## the reaction CH3CHCH* → CH2CHCH* + H* on Si-terminated C54-TiSi2(111)
rev-vdW-DF2 results
remark: this method missed its lab check
activation energy from the adsorbed reactant: 1.24 eV

## β-Si₃N₄(0001) functionalized with NH₂ at 6.0/nm² and NH at 6.0/nm², band of the bend of NH bonded to two Si (mixed with the antisymmetric Si-N stretch of NH bonded to two Si; the 2nd highest in wavenumber of 3 such; one mode per cell) at the reacting site after the step Mo(CO)6 → Mo(CO)5* + CO, 1.5 nm² per periodic cell
r2SCAN+rVV10 results
remark: not checked against measurements; the product may have lower forms
infrared intensity I⊥ (per cell, field perpendicular to the surface plane): 11 km/mol